First-principles data

With HSE, we obtain for α-GaLiO2 a net spin moment of 0.00 μ_B/atom.

Calculations on Y3MgN [Imma] with r2SCAN+rVV10 yield a net spin moment of 0.00 μ_B/atom.

Calculations on Mg3TeF4 [P-4m2] with r2SCAN+rVV10 yield a net spin moment of 0.00 μ_B/atom.

With r²SCAN, we obtain for LiCa4B3O9 [#9] a net spin moment of 0.00 μ_B/atom.

Calculations on YB2C [#135] with r2SCAN+rVV10 yield a net spin moment of 0.00 μ_B/atom.

Calculations on TiGeO4 [#13] with GGA-PBEsol yield a net spin moment of 0.00 μ_B/atom.

Calculations on Sc3NbH8 [Pm-3m] with r²SCAN yield a net spin moment of 0.00 μ_B/atom.

With r2SCAN+U, we obtain for CdMn2O3 [Imm2] a net spin moment of 0.00 μ_B/atom.